## cesium silver scandium chloride (Cs2AgScCl6) (Fm-3m)
DFT-PBEsol results
computed electronic band gap: 3.2 eV

## Y3PS2 (Immm)
DFT-r2SCAN results
Debye temperature derived from elastic moduli: 428.0 K

## Zr3Nb3Ir2 intermetallic (Pmm2), same cell size and shape as Ti3Nb3Ir2
DFT-r2SCAN results
ρ(300 K): 29 uOhm cm

## VRu3 intermetallic (Pm-3m)
MACE-MPA-0 (machine-learned potential) results
Voigt–Reuss–Hill shear modulus: 112.5 GPa
E_VRH: 295.4 GPa
single-crystal elastic constant C11: 361.8 GPa
single-crystal elastic constant C12: 212.8 GPa
single-crystal elastic constant C44: 148.4 GPa
Hill-averaged Poisson ratio: 0.312

## In7PAs6 (R3m), P = 2 GPa
DFT-r2SCAN results
(V − V0)/V0: -3.101 %

## cesium potassium sodium hydride (CsKNa3H5) (Cm)
PET-MAD-S 1.6 (machine-learned potential) results
E_form: -0.2 eV per atom

## NbPt2 intermetallic (I4/mmm)
DFT-HSE06 results
single-crystal elastic constant C13: 175.1 GPa
single-crystal elastic constant C33: 480.9 GPa
single-crystal elastic constant C44: 96.10 GPa
Hill-averaged Poisson ratio: 0.351

## beryllium cadmium telluride (Be4CdTe5) (I-4m2)
PET-OMAD-S (machine-learned potential) results
remark: without LO-TO splitting
maximum zone-center phonon frequency (no LO-TO splitting): 517 cm^-1

## lithium gallium aluminum oxide (Li2GaAlO4) (I-4)
WC results
computed electronic band gap: 4.0 eV

## Li6Au2IBr3 (C2)
DFT-r2SCAN results
computed electronic band gap: 2.6 eV

## Mg3Ga intermetallic (Pm-3m)
DFT (LDA) results
lowest q = 0 optical phonon frequency ν_opt (minus sign if imaginary): 135.3 cm^-1

## barium calcium selenide (Ba3CaSe4) (P4/mmm)
DFT (LDA) results
cell volume per atom: 32 Å^3/atom